## the gas-phase reaction ZrCl2(NMe2)2 → ZrCl(NMe2)2 + Cl
a collision-limit estimate on ωB97M(2)//PBE0-D3(BJ) results
remark: not checked against measurements
common logarithm of an upper bound on the high-pressure-limit rate constant in s⁻¹ at 200 °C: -39.3
common logarithm of an upper bound on the high-pressure-limit rate constant in s⁻¹ at 300 °C: -29.6
common logarithm of an upper bound on the high-pressure-limit rate constant in s⁻¹ at 400 °C: -22.7

## the gas-phase reaction [AlH2(OEt)]2 → 2 AlH2(OEt)
a collision-limit estimate on ωB97M-V//PBE0-D3(BJ) results
remark: not checked against measurements
common logarithm of an upper bound on the high-pressure-limit rate constant in s⁻¹ at 200 °C: -7.2
common logarithm of an upper bound on the high-pressure-limit rate constant in s⁻¹ at 300 °C: -2.5
common logarithm of an upper bound on the high-pressure-limit rate constant in s⁻¹ at 400 °C: 0.9

## gas-phase reaction SnF(OH)3 → SnF(OH)2 + OH
a collision-limit estimate on ωB97M(2)//PBE0-D3(BJ) results
remark: not checked against measurements
common logarithm of an upper bound on the high-pressure-limit rate constant in s⁻¹ at 200 °C: -23.4
common logarithm of an upper bound on the high-pressure-limit rate constant in s⁻¹ at 300 °C: -16.2
common logarithm of an upper bound on the high-pressure-limit rate constant in s⁻¹ at 400 °C: -11.2

## gas-phase reaction Ag(hfac)(PF3) → Ag(hfac) + PF3, hfac: hexafluoroacetylacetonato
a collision-limit estimate on ωB97M(2)//PBE0-D3(BJ) results
remark: not checked against measurements
common logarithm of an upper bound on the high-pressure-limit rate constant in s⁻¹ at 200 °C: 6.8
common logarithm of an upper bound on the high-pressure-limit rate constant in s⁻¹ at 300 °C: 8.8
common logarithm of an upper bound on the high-pressure-limit rate constant in s⁻¹ at 400 °C: 10.2